DFT results

Within LDA, Ta2VN3 (space group P-6, no. 174) is found to have a mean density of states in a window of roughly ±0.4 eV centred on EF of 0.282 states/eV per atom.
Within r2SCAN, C_N (next to 5 Hf and 1 Zr) in Hf3ZrN4 (space group I4/mmm, no. 139) (dopant: C, 25%) is found to have a mean density of states in a window of roughly ±0.4 eV centred on EF of 0.251 states/eV per atom.
Within PBE, In2AgAu5O4 (space group Pm) is found to have a mean density of states in a window of roughly ±0.4 eV centred on EF of 0.181 states/eV per atom.
Within PBE+D3(BJ), Sr3Zn6As2PSb3 (space group P31m, no. 157) is found to have a mean density of states in a window of roughly ±0.4 eV centred on EF of 0.058 states/eV per atom.
Within PBEsol, neutral H_i in A15 Nb3Ga (32 atoms/cell) is found to have a mean density of states in a window of roughly ±0.4 eV centred on EF of 1.159 states/eV per atom.
Within PBEsol, Zr4Ni7Ge6 (space group Im-3m, no. 229) is found to have a mean density of states in a window of roughly ±0.4 eV centred on EF of 0.776 states/eV per atom.
A two-dimensional crystal of TaVNb2S8 was studied in WC, where its mean density of states in a window of roughly ±0.4 eV centred on EF equals 0.534 states/eV per atom, its electron spin polarization in an energy window around EF equals 18.36 % and its maximum atom-resolved spin moment equals 1.130 Bohr magnetons.
CsCl-type LiAg (space group Pm-3m, no. 221) was studied in WC (remark: doubtful), where its mean density of states in a window of roughly ±0.4 eV centred on EF equals 0.260 states/eV per atom.
Within PW91, Pt_Ru in IrRu (space group R-3m, no. 166) (sublattice concentration 1/16) is found to have a mean density of states in a window of roughly ±0.4 eV centred on EF of 0.945 states/eV per atom.
Within WC, Fe2W2Ni (space group Cmmm, no. 65) is found to have a mean density of states in a window of roughly ±0.4 eV centred on EF of 1.010 states/eV per atom.
Within PBE, Ti2TaVO8 (space group P1, no. 1) is found to have a mean density of states in a window of roughly ±0.4 eV centred on EF of 0.343 states/eV per atom, an electron spin polarization in an energy window around EF of 83.53 %, a maximum atom-resolved spin moment of 1.323 Bohr magnetons and a mixing enthalpy with respect to Pc TiVO4 and Pc TiTaO4 of -42.28 meV per atom.
Within PBE, Cu substituting for Si in NbSiAs (space group P4/nmm) (1 in 8) is found to have a mean density of states in a window of roughly ±0.4 eV centred on EF of 0.338 states/eV per atom.
HfRe2 (space group P63/mmc, no. 194) was studied in optB88-vdW, where its mean density of states in a window of roughly ±0.4 eV centred on EF equals 0.841 states/eV per atom.
Within SCAN, TaMoSSe3 (space group P3m1) (remark: doubtful) is found to have a mean density of states in a window of roughly ±0.4 eV centred on EF of 0.360 states/eV per atom.
Within r2SCAN, FeRhSi (space group P-62m) is found to have a mean density of states in a window of roughly ±0.4 eV centred on EF of 0.562 states/eV per atom, an electron spin polarization in an energy window around EF of -61.97 % and a maximum atom-resolved spin moment of 2.904 Bohr magnetons.
Within r2SCAN, C_N in MoN (space group P63/mmc, no. 194) (sublattice concentration 1/16) is found to have a mean density of states in a window of roughly ±0.4 eV centred on EF of 0.369 states/eV per atom.
Within PBEsol, neutral V_Si (next to 3 C) in Si4C3Ge (space group Amm2, no. 38) (32 atoms/cell) is found to have a mean density of states in a window of roughly ±0.4 eV centred on EF of 0.091 states/eV per atom.
Within LDA (VWN), W3GeSi5 (space group Cm, no. 8) is found to have a mean density of states in a window of roughly ±0.4 eV centred on EF of 0.156 states/eV per atom.
Within PBE, Nb4AsP3 (space group Pmm2, no. 25) is found to have a mean density of states in a window of roughly ±0.4 eV centred on EF of 0.285 states/eV per atom.
Ni substituting for Li (next to 1 Co, 3 Cu and 4 Li) in Li4CoCuIn2 (space group R3m) (1 in 16) was studied in PBEsol, where its mean density of states in a window of roughly ±0.4 eV centred on EF equals 0.539 states/eV per atom and its electron spin polarization in an energy window around EF equals -2.60 %.
Rh2P (space group Fm-3m) was studied in PBE, where its mean density of states in a window of roughly ±0.4 eV centred on EF equals 0.355 states/eV per atom.
Ru2NiPt3Al6 (space group Cm, no. 8) was studied in PBEsol, where its mean density of states in a window of roughly ±0.4 eV centred on EF equals 0.367 states/eV per atom and its mixing enthalpy with respect to Cmmm RuNi2Al3 and Cmmm RuPt2Al3 equals 5.499 meV per atom.
Within r²SCAN+rVV10, neutral V_Se in Hf2S3Se (space group P3m1, no. 156) (24 atoms/cell) (remark: doubtful) is found to have a mean density of states in a window of roughly ±0.4 eV centred on EF of 0.263 states/eV per atom.
Within PBE, Ge_Sb in InAlPSb (space group R3m, no. 160) (dopant: Ge, 14.3%) is found to have a mean density of states in a window of roughly ±0.4 eV centred on EF of 0.138 states/eV per atom.